crystal & symmetry & case & theory & frequency at which the normalised accumulated lattice thermal conductivity for 100 nm crystallites reaches 50% [1/cm] & frequency at which the normalised accumulated lattice thermal conductivity for 100 nm crystallites reaches 90% [1/cm] \\
\hline
SnBa$_{2}$Se$_{2}$S$_{2}$ & No. 11 & temperature: 300 K & r²SCAN+rVV10 & 32 & 179 \\
Gd5Y3O12 & I212121 & at 300 K & r2SCAN & 67 & 130 \\
YCrB$_{2}$O$_{6}$ & No. 148 & temperature: 300 K & r²SCAN+U & 111 & 288 \\
Be3Mn4Si3O12Se & P-43n & at 600 K & r²SCAN+U & 65 & 200 \\